| compound | space group | system | lab value | theory | theoretical E_g^dir [eV] |
|---|---|---|---|---|---|
| wurtzite aluminum monophosphide | #186 | (10-10) slab, thickness t = 13.4 Å | bulk AlP (F-43m): smallest direct gap 3.55 eV (300 K) | r2SCAN+D4 | 2.309 |
| rhombohedral SnPb₄S₅ | #166 | (11-20) slab, thickness t = 8.4 Å | - | GGA-PBE | 1.236 |
| BaCa2As2 | Cmc21 | - | - | RPBE | 0.958 |
| monoclinic H₄MgCdO₄ | #12 | freestanding sheet, thickness 1 layer | - | r2SCAN+D3(BJ) | 3.300 |